According to r2SCAN ΔSCF on r2SCAN+rVV10 geometries, an I atom (bonded to Hf) of intact adsorbed HfI4 on a-Si₂N₂O with 1.7 NH₂/nm², 3.4 OH/nm² and 3.4 NH/nm² (at a coverage of 0.85/nm²) (remark: not checked against measurements; one small patch, and a learned potential made the glass; the surface is metastable, as it has a lower form; a bond of the surface opens) has a chemical shift ΔE_b of the iodine 3d5/2 binding energy relative to iodine bonded to hafnium in HfI₄ vapour of -3.23 eV, an I 3d5/2 binding-energy shift excluding final-state relaxation, relative to I bound to Hf in gaseous HfI₄ of -2.40 eV and an I 3d5/2 core-level shift minus its initial-state part, relative to I bonded to Hf in gas-phase HfI₄ of -0.83 eV.
According to PBEsol ΔSCF on r2SCAN+rVV10 geometries, an I atom (bonded to Hf; one of 3 alike) of intact adsorbed HfI4 on surface-fluorinated (-111)-oriented monoclinic HfO₂ (fluorine areal density 18.3 nm⁻²) (at a coverage of 0.76/nm²) (remark: not checked against measurements; the surface is metastable, as it has a lower form; at best metastable, as a reacted form is lower; a bond of the surface opens) has a chemical shift ΔE_b of the iodine 3d5/2 binding energy relative to iodine bonded to hafnium in HfI₄ vapour of -1.13 eV.
According to r2SCAN ΔSCF on r2SCAN+rVV10 geometries, an I atom (bonded to Si of the surface; accepting an H bond from O) of reacted HI (split into I (on Si) and H (on Si)) on OH/H-terminated Si(100)-(2×1) (one of each per dimer, all OH on the same side of the dimer row) (at a coverage of 0.85/nm²) (remark: not checked against measurements; the surface is metastable, as it has a lower form; other products may be lower) has a chemical shift ΔE_b of the iodine 3d5/2 binding energy relative to iodine bonded to hydrogen in HI vapour of -3.31 eV, an I 3d5/2 binding-energy shift excluding final-state relaxation, relative to I bound to H in gaseous HI of -0.61 eV and an I 3d5/2 core-level shift minus its initial-state part, relative to I bonded to H in gas-phase HI of -2.70 eV.
At the r2SCAN ΔSCF on r2SCAN+rVV10 geometries level, an I atom (in I2Ti; bonded to Ti; one of 2 alike) of the adsorbed product of the step O-H* + O-TiI3* → (O)2TiI2* + HI (earlier: TiI4 binds at O-H and loses I as HI) on amorphous SiO₂ surface at a coverage of 4.1 OH per nm² (at a coverage of 0.69/nm²) (remark: not checked against measurements; one small patch, and a learned potential made the glass; the surface is metastable, as it has a lower form; the product may have lower forms) shows a core-level I 3d5/2 binding-energy shift (relative to I bonded to Ti in gaseous titanium tetraiodide) of -0.55 eV, an initial-state part of the I 3d5/2 shift (relative to I bonded to Ti in gaseous titanium tetraiodide) of -0.20 eV and a final-state (screening) part of the I 3d5/2 shift (relative to I bonded to Ti in gaseous titanium tetraiodide) of -0.35 eV.